Computed values

Zn2PN3 [Cmc21], -1% biaxial strain in the (001) plane
functional: DSH
calculated smallest direct gap: 5.605 eV